First-principles data

- CoRhMnHf (F-43m, cubic): DFT-r2SCAN elastic constant C12 143.5 GPa, elastic constant C44 94.86 GPa, maximum spin magnetic moment on a single atom 3.848 Bohr magnetons, ν (Hill average) 0.323, longitudinal sound speed in the polycrystalline material 4.887 km s⁻¹, polycrystalline shear wave velocity 2.497 km s⁻¹
- Sc3GaO (Pmmm): BEEF-vdW (remark: doubtful: it includes the strain energy of another functional's geometry) total-energy difference E − E_Pm-3m 83.05 meV per atom